Computed values

## NiPdO$_3$ [Imm2, No. 44]
r²SCAN+U results
Pugh's ductility index (B/G): 2.40
longitudinal wave velocity: 6.18 km s⁻¹
transverse acoustic velocity: 3.20 km s⁻¹
mean sound velocity v$_m$: 3.58 km s⁻¹
Θ$_D$: 480 K
minimum lattice thermal conductivity: 1.4 W m-1 K-1

## CsRu$_2$O$_8$ [R$\bar{3}$m, No. 166], Ru-99 Moessbauer spectrometry
DFT (r2SCAN) results
Ru isomer shift relative to Ru metal: 0.92 mm/s
Ru quadrupole coupling constant: -0.17 mm/s
V$_{zz}$(Ru): -2.22 ×10²¹ V/m²
η$_Q$(Ru): 0.01